First-principles data

At the r2SCAN+rVV10 level, LiV2O5F (space group Cm) shows a min. optical phonon freq. (Γ point) of 88 cm⁻¹ and a maximum phonon frequency ω_max at Γ (with NAC) of 1060 cm⁻¹.

According to r2SCAN+rVV10, Na2CuSbBr6 (space group R3) has a min. optical phonon freq. (Γ point) of 40 cm⁻¹ and a maximum phonon frequency ω_max at Γ (with NAC) of 214 cm⁻¹.

According to r2SCAN+rVV10, BiB3S6 (space group R3) has a min. optical phonon freq. (Γ point) of 66 cm⁻¹ and a maximum phonon frequency ω_max at Γ (with NAC) of 982 cm⁻¹.

According to r2SCAN+rVV10, potassium triselenide (space group Cmc21) has a min. optical phonon freq. (Γ point) of 53 cm⁻¹ and a maximum phonon frequency ω_max at Γ (with NAC) of 252 cm⁻¹.

At the r2SCAN+rVV10 level, Re3SnAs6 (space group Cmce) shows a min. optical phonon freq. (Γ point) of 83 cm⁻¹ and a maximum phonon frequency ω_max at Γ (with NAC) of 282 cm⁻¹.

According to r2SCAN+rVV10, HgCdP4 (space group Pc) has a min. optical phonon freq. (Γ point) of 42 cm⁻¹ and a maximum phonon frequency ω_max at Γ (with NAC) of 469 cm⁻¹.

At the r2SCAN+rVV10 level, LiAl2Se3I (space group Cm) shows a min. optical phonon freq. (Γ point) of 38 cm⁻¹, a maximum phonon frequency ω_max at Γ (with NAC) of 428 cm⁻¹ and an average frequency ω_avg of the polar lattice vibrations of 142 cm⁻¹.

At the r2SCAN+rVV10 level, Cs2PdI6 (space group I4/mmm) shows a min. optical phonon freq. (Γ point) of 20 cm⁻¹ and a maximum phonon frequency ω_max at Γ (with NAC) of 210 cm⁻¹.